First-principles data

## Pd in place of one Sc atom 2.6 Å below the Sc-terminated ScSi(010) surface, axes c < a < b
rev-vdW-DF2 results
remark: this method missed its lab check on pure metals
Pd_Sc defect formation energy with chemical potentials from solid Pd and solid Sc: 1.53 eV
E_seg (vs. equivalent site 4.8 Å deep, negative when this site is preferred): 0.04 eV

## Hf on Ga's site near the interface of amorphous HfO2 on amorphous InGa3Zn2O8, 0.7 Å into the amorphous InGa3Zn2O8 from interface 2, at a site bonded to 4 O, Fermi level at the VBM of amorphous InGa3Zn2O8, against hcp Hf and α-Ga
HSE06 hybrid DFT results
remark: one site in one model; a hybrid's energy for a metal is a doubtful reference; not checked against measurements
E_form(q = +1): -6.63 eV

## rhombohedral BaTiO3 in R3m, Sr on Ti's site
HSE06 hybrid DFT results
remark: the host's gap is unsure
(0/-2) transition level above the valence band: 1.06 eV
(0/-2) transition level below the conduction band: 3.10 eV

## amorphous In2O3, In atom (bonded to 5 O; to 6 O without the defect; 3.70 Å from the defect) at interstitial H (charge +1; as a hydroxyl; nearest metals In at 2.6 Å, In at 2.7 Å, In at 2.7 Å, In at 2.9 Å and In at 2.9 Å)
LAK on r2SCAN geometries results
remark: such values missed their lab check, which had only other elements; a learned potential made the glass
¹¹⁵In C_Q: -153 MHz

## gaseous CoCp(chd)⁻, anion of: (1,3-cyclohexadiene)(cyclopentadienyl)cobalt
ωB97M-V//ωB97X-D3(BJ) results
remark: spin-contaminated
GS spin multiplicity: 2

## SiH2Cl2* dissociation into SiH2Cl* and Cl* on Si-terminated Mo3Si(110) with 14.8 preadsorbed F atoms per nm², 1.35 nm² surface supercell
r2SCAN+rVV10//rev-vdW-DF2 results
remark: the same calculation in rev-vdW-DF2 missed its lab check on clean surfaces' barriers; the layer has a lower arrangement that the search missed; the surface itself rearranges; counts from the reactant's rearranged layer; the top may be too high, as its layer is in a higher form than the reactant's; may include a further rebuilding of the surface
energy of the activated complex relative to the reactant in the gas phase: 1.89 eV

## clean iridium (111) surface, ordered monolayer of the alkyne C20H38 (R-C≡CH → RCC* + ½ H2, R = octadecyl), molecular coverage 3.93 nm⁻², 1 per periodic cell
rev-vdW-DF2 results
total number of gauche linkages in the tails: 0 per cell
mean number of surface anchoring bonds: 5 per molecule
average adsorbate–substrate bond length d(C–Ir): 2.16 Å

## gallium zinc oxide (amorphous, 2 Ga per 1 Zn), O atom (bonded to 2 Ga and 1 Zn; 2.91 Å from the defect) at an O vacancy holding one H (charge -1; as H on metal; the missing O was bonded to 2 Ga and 1 Zn; nearest metals Ga at 1.8 Å, Ga at 1.9 Å, Ga at 3.1 Å, Ga at 3.1 Å and Zn at 3.3 Å)
r2SCAN meta-GGA results
remark: such values missed their lab check; a learned potential made the glass; metals trap two of the electrons
oxygen-17 quadrupolar coupling C_Q: 2.95 MHz
EFG asymmetry parameter η: 0.27